Calculated properties

When the initial uptake of HfCl4 after the inhibitor acetylacetone (enol) (100 Pa; a full layer wherever it stays) on bare Cu(111) against ZrO2(-111) (monoclinic, hydroxylated, 4.5 bridging OH per nm²) (precursor pressure at the surface 10 Pa) is calculated with transition-state theory on r2SCAN+rVV10 (no better than guessing on published processes) (remark: this method missed its lab check on sticking probabilities; first steps on ideal surfaces, not a film's selectivity; this approach missed its lab check on selectivity; uptake on Cu(111) may be too high; uptake on ZrO2 is rough), the log10 of the relative uptake rate on Cu(111) versus ZrO2 at 150 °C is 5.6, the log10 of the relative uptake rate on Cu(111) versus ZrO2 at 250 °C is 5.3 and the log10 of the relative uptake rate on Cu(111) versus ZrO2 at 350 °C is 5.1.